First-principles data

dysprosium triiodide [#12] by rev-vdW-DF2 → formation energy per atom -1.4 eV/atom; vs experiment: DyI3 (R-3): formation enthalpy = -607 kJ/mol (298 K)
dipotassium peroxide [#142] by GGA-PBE → computed band gap 2.4 eV